First-principles data

Q: What does r²SCAN ΔSCF on r²SCAN+rVV10 geometries give for a surface Zn atom (bonded to 3 O, and to C of the adsorbate; 1.1 Å below the adsorbate-free surface's top heavy atom) beside intact adsorbed C2H4 on hydroxylated wurtzite ZnO(0001) with a bridging OH density of 5.6 × 10¹⁴ cm⁻² (surface coverage 0.92 nm⁻²) (remark: the slab has an unscreened polarization field; a bond of the surface opens)?
A: The final-state contribution to the Zn 2p3/2 core-level shift relative to the substrate peak is -0.26 eV.